Simulation summary

Formula & Symmetry & Method & Result \\
\hline
GaCr$_4$Te$_8$ & F$\bar{4}$3m, cubic & r2SCAN+rVV10 & atomic volume 27.2 Å³ per atom \\
AuSc$_6$O$_{12}$ & R$\bar{3}$, rhombohedral & r²SCAN & NN Au–O separation 1.99 Å; NN Sc–O separation 2.05 Å \\
Hg & Cmmm, orthorhombic & r²SCAN & absorptive part of the interband relative permittivity at 0.5 eV 0.00; absorptive part of the interband relative permittivity at 0.75 eV 0.00; absorptive part of the interband relative permittivity at 1 eV 0.00; absorptive part of the interband relative permittivity at 1.25 eV 0.00; absorptive part of the interband relative permittivity at 1.5 eV 0.11; absorptive part of the interband relative permittivity at 2 eV 15 \\
La$_2$MgNiO$_6$ & C2/m, monoclinic & r2SCAN+U shifted to the HSE06 gap & static index of refraction (electronic only) 2.35; clamped-ion dielectric permittivity ε(∞) 5.54; refractive index at 589 nm 2.51; long-wavelength birefringence 0.032; birefringence at 589 nm 0.040; Abbe number 10 \\
LaCuAu4Ga2 & R-3m & r²SCAN & C$_{abs}$/V of a small sphere in water (400–700 nm) 21 μm²/μm³; C$_{abs}$/V of a small sphere in water (700–1350 nm) 3.2 μm²/μm³ \\
K2Hg3Ge2S8 & Aea2 & r2SCAN+rVV10 & energy separation between the two highest valence bands 0.02 eV \\
CuMgPt$_2$O$_6$ & Cmmm, orthorhombic & r2SCAN+U & mean net atomic charge of Cu from Bader analysis 1.14 e; mean net atomic charge of Mg from Bader analysis 1.77 e; mean net atomic charge of Pt from Bader analysis 1.62 e; mean net atomic charge of O from Bader analysis -1.02 e \\
Ca6Pt5Ag & Cmmm & r²SCAN & Drude plasma energy ħΩ_p 3.93 eV; Fermi-surface rms average of v$_F$ 8.62 ×10⁵ m/s; ρλ 28.8 ×10⁻¹⁶ Ω m²; plasma frequency along the direction where it is lowest 3.91 eV; maximum plasma energy ħω_p 3.97 eV; ρλ product along the best axis 28.1 ×10⁻¹⁶ Ω m² \\
Ca3Mg2Al4 & C2/m & r²SCAN & electronic DOS at the Fermi energy 0.33 per eV per atom \\
MnSc$_2$S$_4$ & C2/m, monoclinic & r²SCAN & electric field gradient (EFG) V$_{zz}$ at manganese nuclei -2.17 ×10²¹ V/m²; Mn quadrupolar asymmetry parameter η$_Q$ 0.30; magnitude of e²qQ/h at the Mn site 17.3 MHz; highest ν$_{NQR}$(Mn) 5.10 MHz; electric field gradient (EFG) V$_{zz}$ at scandium nuclei -0.35 ×10²¹ V/m²; Sc quadrupolar asymmetry parameter η$_Q$ 0.13 \\
Hf$_3$TiN & C2/m, monoclinic & r²SCAN & absorptive part ε$_2$ of the interband dielectric function averaged from 800 to 2500 nm 28 \\
WMoTe$_2$S$_2$ & P$\bar{6}$m2, hexagonal & HSE & theoretical band gap E$_g$ 0.13 eV \\
La$_2$Ni$_4$Ga$_3$Al & P$\bar{4}$m2, tetragonal & r²SCAN & density ρ 7.16 g/cm^3 \\
La$_2$Pd$_3$CuGe$_4$ & P$\bar{4}$m2, tetragonal & r²SCAN & spectral width of the hyperbolic regime 0.00 eV; absorptive part ε$_2$ of the interband dielectric function averaged from 800 to 2500 nm 28 \\
Pb2Rb3S6U & C2/m & r2SCAN+rVV10 shifted to the HSE06 gap & theoretical optical absorption onset relative to E$_g$ 0.44 eV; energy at which direct absorption first reaches 10 per micrometre 3.11 eV; direct optical absorption coefficient α at λ = 589 nm 0.00 per μm; limiting efficiency of a 0.5-micrometre-thick solar cell based on the direct absorption spectrum 8.3 % \\
C$_{10}$H$_{14}$N$_8$O$_4$S$_2$ & P2$_1$/c, monoclinic & r2SCAN+rVV10 shifted to the HSE06 gap & energy at which direct absorption first reaches 1 per micrometre 5.07 eV; theoretical optical absorption onset relative to E$_g$ 0.08 eV; energy at which direct absorption first reaches 10 per micrometre 5.25 eV; direct optical absorption coefficient α at λ = 589 nm 0.00 per μm; limiting efficiency of a 0.5-micrometre-thick solar cell based on the direct absorption spectrum 0.0 % \\
Ca4GaBi & C2/c & r²SCAN & electronic density of states N(E$_F$) with SO coupling 0.18 per eV per atom \\
SmRh2 & Fd-3m & r²SCAN & electronic DOS at the Fermi energy 0.43 per eV per atom \\
RhF$_3$ & Pnma, orthorhombic & HSE & theoretical band gap E$_g$ 2.99 eV \\
K$_2$Ce$_2$NpS$_6$ & C2/m, monoclinic & r2SCAN+rVV10 & magnetic moment 0.45 μ_B/atom \\
NaSbTeS & R3m, rhombohedral & r2SCAN+rVV10 shifted to the HSE06 gap & static index of refraction (electronic only) 3.48; clamped-ion dielectric permittivity ε(∞) 12.1; refractive index at 589 nm 4.85; long-wavelength birefringence 0.462; birefringence at 589 nm 1.169; energy at which direct absorption first reaches 1 per micrometre 1.96 eV \\
Po$_3$Br & P$\bar{1}$, triclinic & r2SCAN+rVV10 & Drude plasma energy ħΩ_p 0.42 eV; Fermi-surface rms average of v$_F$ 2.50 ×10⁵ m/s; ρλ 762 ×10⁻¹⁶ Ω m²; plasma frequency along the direction where it is lowest 0.26 eV; maximum plasma energy ħω_p 0.51 eV; ρλ product along the best axis 547 ×10⁻¹⁶ Ω m² \\
NaBa2AcTe4 & P2/m & r2SCAN+rVV10 & conduction-band effective mass 0.42 mₑ \\
Zr$_6$Cu$_5$Ga & Immm, orthorhombic & r²SCAN & electron occupation of the 4p subshell per gallium atom 2.6; Ga 4p-band center vs. E$_F$ (occupied states) -2.51 eV \\
Ca6Mg2Ir & Fm-3m & r²SCAN & modulus of rigidity (G) 11.9 GPa; elastic modulus (E) 30.4 GPa; Poisson's ratio 0.28; density ρ 2.52 g/cm^3; bulk modulus (K) 22.9 GPa; universal anisotropic index 0.47 \\
HfZr$_3$CN$_3$ & Pm$\bar{3}$m, cubic & r²SCAN & elastic stiffness C11 548 GPa; elastic stiffness C12 117 GPa; elastic stiffness C44 152 GPa \\
Zn$_9$In$_3$Ga$_2$ & Immm, orthorhombic & r²SCAN & mean atoms-in-molecules (AIM) basin volume for Zn 16.4 Å3; mean atoms-in-molecules (AIM) basin volume for In 21.7 Å3; mean atoms-in-molecules (AIM) basin volume for Ga 18.0 Å3 \\
SrCaS2 & P4/nmm & r2SCAN+rVV10 & electron occupation of the 3p subshell per sulfur atom 5.5; VBM-referenced center of mass of the occupied S 3p partial DOS -1.25 eV \\
InHfNbO$_6$ & P$\bar{3}$1c, trigonal & r2SCAN shifted to the HSE06 gap & ordinary refractive index at 589 nm 2.23; n (E ∥ c, λ = 589 nm) 2.08 \\
KSr$_2$LaTe$_4$ & P2/m, monoclinic & r2SCAN+rVV10 shifted to the HSE06 gap & theoretical optical absorption onset relative to E$_g$ 1.00 eV; energy at which direct absorption first reaches 10 per micrometre 2.77 eV; direct optical absorption coefficient α at λ = 589 nm 0.033 per μm; limiting efficiency of a 0.5-micrometre-thick solar cell based on the direct absorption spectrum 6.5 % \\
Dy$_2$Fe$_{14}$Al$_3$ & R$\bar{3}$m, rhombohedral & r²SCAN & Dy 5d contribution to N(E$_F$) in states per eV per Dy atom 0.67; Fe 3d contribution to N(E$_F$) in states per eV per Fe atom 0.85; Al 3p contribution to N(E$_F$) in states per eV per Al atom 0.31 \\
RhCuZn4 & Cmcm & r²SCAN & C$_{abs}$/V of a small sphere in water (400–700 nm) 19 μm²/μm³; C$_{abs}$/V of a small sphere in water (700–1350 nm) 4.3 μm²/μm³ \\